First-principles data

DFT (r2SCAN) run on In2AlP2As (Imm2) finished: formation energy from the elements = -0.5 eV atom⁻¹
r²SCAN+rVV10 run on La2Nb2O9 (lanthanum niobium oxide) (C2/m) (remark: doubtful: it includes the strain energy of another functional's geometry) finished: formation energy from the elements = -3.1 eV atom⁻¹
MACE-MPA-0 (machine-learned potential) run on In4P2NSb (R3m) finished: formation energy from the elements = 0.0 eV atom⁻¹
vdW-DF-cx run on GaAlSb2 (P3m1) (remark: doubtful: it includes the strain energy of another functional's geometry) finished: formation energy from the elements = -0.1 eV atom⁻¹